Calculated properties

HSE predicts that Ru6Sn5P in Immm has a ΔEf of -0.2 eV per atom.

WC gives LaBiCu2O4 in P-3m1 a ΔEf of -1.6 eV per atom.

HISS+SOC gives Sn6SSeTe4 in Cm (using the Pb6SSeTe4 cell parameters) a calculated energy band gap of 0.5 eV.

GGA-PBEsol predicts that Ca2Ta2Ni11Pd in I4/mmm has an average DOS within approximately ±0.4 eV of the Fermi level of 0.864 states/eV per atom.

GGA-PBEsol gives SrRu2O6 in P6_3/mcm a V/N of 14 Å3/atom.

r²SCAN predicts that VCoGe2 in P4/nmm ((001) biaxial strain, ε = -0.5%) has a V/N of 13 Å3/atom.

PBEsol+DMFT predicts that B19 TiAu martensite (uniaxial [010] strain of +1.5%) has a max. long-lived d moment (PM state) of 0.595 μB, a largest equal-time local magnetic moment of any d shell of 1.748 μB and a QP mass enhancement of 1.630.

vdW-DF-C09 gives Hf3IrAu2Al3 in P-62m (at 4 GPa) a calculated energy band gap of 0.0 eV.

GGA-PBEsol gives Fe5Cd in Cmmm (using the Fe5Zn cell parameters) a magnetic moment of 1.8 μB per atom.

GGA-PBEsol predicts that TiPd3 in Pmmn (remark: doubtful: the average over energy may be far from the value at the Fermi level itself, and can even change the other way) has an average DOS within approximately ±0.2 eV of the Fermi level of 0.475 states/eV per atom.

HSE predicts that Zr3Ti3C2N4 in Pmm2 has an average DOS within approximately ±0.4 eV of the Fermi level of 0.255 states/eV per atom.

GGA-PBEsol predicts that TiWO5 in Pmc21 (-0.75% uniaxial strain along [100]) has an E_strained − E_unstrained of 0.467 meV atom⁻¹ and an axial stress under uniaxial loading (tensile positive) of -1.018 GPa.